| formula | case | method | remark | result |
|---|---|---|---|---|
| gas-phase abstraction reaction of SiH2Cl2 with GeH3 to give SiH2Cl and GeH3Cl | - | PW6B95-D3(BJ)//ωB97X-D3(BJ) | - | ΔrH(298 K) 50.0 kJ mol⁻¹ |
| gas-phase protolysis Nb((CH3)3CN)(N(CH3)2)3 + N2H4 → Nb((CH3)3CN)(N(CH3)2)2(NH2NH) + HN(CH3)2 | - | PW6B95-D3(BJ)//ωB97X-D3(BJ) | the same calculation in ωB97M-V missed its lab check on transition metals' reaction enthalpies | ΔrH(298 K) -22.4 kJ mol⁻¹ |
| the gas-phase protolysis NbBr5 + HN(CH3)2 → Nb(N(CH3)2)Br4 + HBr | - | PW6B95-D3(BJ)//ωB97X-D3(BJ) | the same calculation in ωB97M-V missed its lab check on transition metals' reaction enthalpies | ΔrH(298 K) -1.6 kJ mol⁻¹ |
| ligand redistribution MoBr4(g) + SiH2I2(g) → MoBr3I(g) + SiH2BrI(g) | - | r2SCAN-D4//ωB97X-D3(BJ) | not checked against measurements | ΔrH(298 K) -9.9 kJ mol⁻¹ |
| ligand redistribution ZnCl2(g) + SiH(CH3)3(g) → ZnHCl(g) + SiCl(CH3)3(g) | - | r2SCAN-D4//ωB97X-D3(BJ) | not checked against measurements | ΔrH(298 K) -7.1 kJ mol⁻¹ |
| gas-phase oxidative addition NbHCp2 + SiH4 → NbH2(SiH3)Cp2 | - | PBE0-D3(BJ)//ωB97X-D3(BJ) | the same calculation in ωB97M-V missed its lab check on transition metals' reaction enthalpies | ΔrH(298 K) -130.0 kJ mol⁻¹ |
| homogeneous gas-phase protolytic reaction between SiH2IOH and H2O producing SiH2(OH)2 and HI | - | PW6B95-D3(BJ)//ωB97X-D3(BJ) | - | ΔrH(298 K) -23.6 kJ mol⁻¹ |
| gas-phase oxygen transfer Ir(Me-amd)(CO) + N2O → IrO(Me-amd)(CO) + N2 | Me-amd: N,N'-dimethylacetamidinate | ωB97M-V//ωB97X-D3(BJ) | this method missed its lab check on transition metals' reaction enthalpies; strong spin-orbit coupling is left out | ΔrH(298 K) -229.8 kJ mol⁻¹; ΔGr at 1 bar and 100 °C -230.7 kJ mol⁻¹; ΔGr at 1 bar and 200 °C -230.9 kJ mol⁻¹; ΔGr at 1 bar and 300 °C -231.2 kJ mol⁻¹; ΔGr at 1 bar and 400 °C -231.6 kJ mol⁻¹ |
| bimolecular oxidative-addition reaction between Pt(CH2CHCH2)2(g) and CH3CH2I(g) producing Pt(CH2CHCH2)2(C2H5)I(g) | - | ωB97M-V//ωB97X-D3(BJ) | this method missed its lab check on transition metals' reaction enthalpies | ΔrH(298 K) -7.0 kJ mol⁻¹; ΔGr at 1 bar and 100 °C 60.2 kJ mol⁻¹; ΔGr at 1 bar and 200 °C 78.5 kJ mol⁻¹; ΔGr at 1 bar and 300 °C 96.7 kJ mol⁻¹; ΔGr at 1 bar and 400 °C 114.8 kJ mol⁻¹ |
| homogeneous gas-phase protolytic reaction between SiCl2(CH3)2 and HCl producing SiCl3CH3 and CH4 | - | CCSD(T)//ωB97X-D3(BJ) | - | ΔrH(298 K) -83.8 kJ mol⁻¹ |
| gas-phase oxidative addition Ir(EtCp) + SiHCl3 → IrH(SiCl3)(EtCp) | - | r2SCAN-D4//ωB97X-D3(BJ) | the same calculation in ωB97M-V missed its lab check on transition metals' reaction enthalpies; strong spin-orbit coupling is left out; an atom bridges the metal and another atom in the product | ΔrH(298 K) -363.2 kJ mol⁻¹ |
| gas-phase protolysis MoHCp(CO)3 + HI → MoHI(CO)3 + CpH | - | PBE0-D3(BJ)//ωB97X-D3(BJ) | the same calculation in ωB97M-V missed its lab check on transition metals' reaction enthalpies | ΔrH(298 K) 118.6 kJ mol⁻¹ |
| the gas-phase protolysis WOF4 + CH3SH → WO(CH3S)F3 + HF | - | PW6B95-D3(BJ)//ωB97X-D3(BJ) | the same calculation in ωB97M-V missed its lab check on transition metals' reaction enthalpies | ΔrH(298 K) 46.0 kJ mol⁻¹ |
| the gas-phase ligand exchange HfH2F2 + AlH3 → HfH3F + AlH2F | - | PW6B95-D3(BJ)//ωB97X-D3(BJ) | not checked against measurements | ΔrH(298 K) 55.0 kJ mol⁻¹ |
| homogeneous gas-phase protolytic reaction between ReCl5 and H2O2 producing Re(OOH)Cl4 and HCl | - | PBE0-D3(BJ)//ωB97X-D3(BJ) | the same calculation in ωB97M-V missed its lab check on transition metals' reaction enthalpies; strong spin-orbit coupling is left out | ΔrH(298 K) -20.7 kJ mol⁻¹ |
| the gas-phase ligand exchange WO(CH3)3F + Al(CH3)3 → WO(CH3)4 + Al(CH3)2F | - | PBE0-D3(BJ)//ωB97X-D3(BJ) | not checked against measurements | ΔrH(298 K) 0.6 kJ mol⁻¹ |